Computed values

According to PBE0-D3(BJ)//ωB97X-D3(BJ), the gas-phase dissociation Rh(EtCp)(cod) → Rh(cod) + EtCp (cod: 1,5-cyclooctadiene) (remark: not checked against measurements) has a bond dissociation energy at 0 K of 3.87 eV.
At the r2SCAN + SOC + Boltzmann transport with a constant relaxation time level, SrRh2As2 (I4/mmm, No. 139) (r2SCAN-relaxed structure) (remark: the same calculation in r2SCAN missed its lab check on Hall coefficients for a constant mean free path; the mean Hall coefficient's sign depends on the scattering that is assumed) shows an ordinary low-field Hall coefficient R_H for B ∥ a at 295 K (negative for electrons) of 1.18 ×10⁻¹⁰ m³/C, a low-field ordinary Hall coeff. (295 K, B ∥ c, n-type negative) of 0.136 ×10⁻¹⁰ m³/C and an ordinary ⟨R_H⟩ (295 K, B → 0, orientation average) of 0.835 ×10⁻¹⁰ m³/C.